w-AlN:(Hf,C) with Hf substituting 8.33% of cations and C substituting 8.33% of anions, stress-free, Al<sub>44</sub>Hf<sub>4</sub>C<sub>4</sub>N<sub>44</sub> SQS supercell, one configuration by r2SCAN+rVV10 (remark: this method missed its lab check) -> ε<sub>∞</sub>,⊥ 4.67, ε<sub>zz</sub>^∞ (z ∥ c) 5.02
wurtzite GaN with In on 16.7% of the cation sites, (0001) film at -3% biaxial strain, one quasi-random Ga40In8N48 cell by r²SCAN (remark: the same calculation in r2SCAN+rVV10 missed its lab check) -> ε<sub>∞</sub>,⊥ 5.49, ε<sub>zz</sub>^∞ (z ∥ c) 5.94
wurtzite-type AlN with gadolinium substituted on 41.7% of the cation sites, stress-free, Al<sub>28</sub>Gd<sub>20</sub>N<sub>48</sub> SQS supercell, one configuration by r2SCAN+rVV10 (remark: this method missed its lab check) -> ε<sub>∞</sub>,⊥ 5.68, ε<sub>zz</sub>^∞ (z ∥ c) 5.70
wurtzite GaN with Mg on 16.7% of the cation sites and Hf on 16.7% of the cation sites, (0001) film at -2% biaxial strain, one quasi-random Ga32Mg8Hf8N48 cell by LDA (remark: the same calculation in r2SCAN+rVV10 missed its lab check) -> ε<sub>∞</sub>,⊥ 5.92, ε<sub>zz</sub>^∞ (z ∥ c) 6.18
wurtzite-type Al<sub>0.83</sub>Sc<sub>0.17</sub>N with gadolinium substituted on 2.08% of the cation sites, stress-free, Al<sub>39</sub>Sc<sub>8</sub>GdN<sub>48</sub> SQS supercell, one configuration by GGA-PBEsol (remark: the same calculation in r2SCAN+rVV10 missed its lab check) -> ε<sub>∞</sub>,⊥ 5.09, ε<sub>zz</sub>^∞ (z ∥ c) 5.32
Y-doped wurtzite AlN with Y on 16.7% of cation sites, filling adjacent (0001) planes one after another, fully relaxed Al<sub>40</sub>Y<sub>8</sub>N<sub>48</sub> supercell by r2SCAN+rVV10 (remark: this method missed its lab check) -> ε<sub>∞</sub>,⊥ 4.92, ε<sub>zz</sub>^∞ (z ∥ c) 4.79
Mg and Ta co-doped wurtzite AlN (25% and 12.5% of cation sites, respectively), (0001) film, ε<sub>xx</sub> = ε<sub>yy</sub> = -3%, single SQS cell (Al<sub>30</sub>Mg<sub>12</sub>Ta<sub>6</sub>N<sub>48</sub>) by LDA (remark: the same calculation in r2SCAN+rVV10 missed its lab check) -> ε<sub>∞</sub>,⊥ 5.14, ε<sub>zz</sub>^∞ (z ∥ c) 5.56
wurtzite-type ZnO with beryllium substituted on 25% of the cation sites, (0001) film, ε<sub>xx</sub> = ε<sub>yy</sub> = +2%, single SQS cell (Zn<sub>36</sub>Be<sub>12</sub>O<sub>48</sub>) by LDA (remark: the same calculation in r2SCAN+rVV10 missed its lab check) -> ε<sub>∞</sub>,⊥ 4.25, ε<sub>zz</sub>^∞ (z ∥ c) 4.30